{"compound": "CuSrSeF", "space_group": "P4/nmm, tetragonal", "method": "a search for surface states (r2SCAN)", "calculated energy depth to which empty surface states extend into the bandgap [eV]": 0.06, "calculated in-gap extent of occupied surface states above the bulk VBM [eV]": 0.30, "calculated energy range of the band gap covered by surface states [eV]": 0.36}
{"compound": "In6Ba4O13", "space_group": "Iba2, orthorhombic", "method": "a search for surface states (r2SCAN)", "remark": "may differ on a face or cut of like energy", "calculated energy depth to which empty surface states extend into the bandgap [eV]": 0.00, "calculated in-gap extent of occupied surface states above the bulk VBM [eV]": 0.00, "calculated energy range of the band gap covered by surface states [eV]": 0.00}
{"compound": "SnCaBa", "space_group": "Pnma, orthorhombic", "method": "a search for surface states (r2SCAN)", "remark": "may differ on a face or cut of like energy", "calculated energy depth to which empty surface states extend into the bandgap [eV]": 0.00, "calculated in-gap extent of occupied surface states above the bulk VBM [eV]": 0.00, "calculated energy range of the band gap covered by surface states [eV]": 0.00}
{"compound": "SnGa4O8", "space_group": "C2/m, monoclinic", "method": "a search for surface states (r2SCAN)", "calculated energy depth to which empty surface states extend into the bandgap [eV]": 0.00, "calculated in-gap extent of occupied surface states above the bulk VBM [eV]": 0.94, "calculated energy range of the band gap covered by surface states [eV]": 0.94}